DFT results

Calculations on hexagonal WZrN2 in P-6, #174 with GGA-PBE yield an E_f of -1.00 eV atom⁻¹. With GGA-PBEsol, we obtain for the orthorhombic Ni2GeSi(100) surface in Pmn2_1, #31 (film 8.4 angstroms in thickness) a surface energy γ of 1.92 J m-2. With HSE06@PBE, we obtain for a neutral V_{Li} center in orthorhombic LiHS in Ama2, #40 (48-atom supercell) a computed largest energy gap near the Fermi level of 2.578 eV, a computed occupied-unoccupied gap of 1.813 eV, a total spin moment ms of the cell of 1 μ_B and a largest on-site spin moment of 0.251 μ_B. With DFT-LDA, we obtain for the orthorhombic TaTiSi4(110) surface in F222, #22 (film 4.1 angstroms in thickness) a work function φ of 4.39 eV. With AM05, we obtain for a neutral Si vacancy (site 2 of 2) in LaSi2NbO8 in I-4m2 (36-atom cell) a computed largest energy gap near the Fermi level of 1.303 eV and a computed occupied-unoccupied gap of 1.303 eV. Calculations on monoclinic SnGeS2 in Cm, #8 with PET-OMAD-S (machine-learned potential) yield an E_f of -0.36 eV atom⁻¹. Calculations on monoclinic InY7O12 in Pm, #6 with r²SCAN yield a conduction-band effective mass of 0.88 m0. With MACE-MPA-0+D3(BJ) (machine-learned potential), we obtain for the (100) surface of HfO2 in Pca21 (10.4 Å film) a surface energy γ of 1.51 J m-2.